GGA-PBE predicts that the (0001) face of Mo-Ru compound MoRu3 (P6_3/mmc) (8.6 Å thin film) (remark: doubtful: it includes the strain energy of another functional's geometry) has a surface energy per unit area of 2.4 J/m².